{"compound": "a-Al2O3 with an OH site density of 7.2 sites/nm²", "system": "trimethylindium adsorbed, 1.11 nm² cell", "method": "transition-state theory on optB88-vdW//r2SCAN+rVV10", "remark": "not checked against measurements; includes a surface proton's move; one patch of a glass that a learned potential made; the slab has a lower form", "Arrhenius parameter E_a of molecular desorption at 250 °C [eV]": 1.11, "lg(k_des/s⁻¹), molecular desorption, T = 150 °C": 4.8, "lg(k_des/s⁻¹), molecular desorption, T = 250 °C": 7.3, "lg(k_des/s⁻¹), molecular desorption, T = 350 °C": 9.0, "lg(k_des/s⁻¹), molecular desorption, T = 450 °C": 10.2}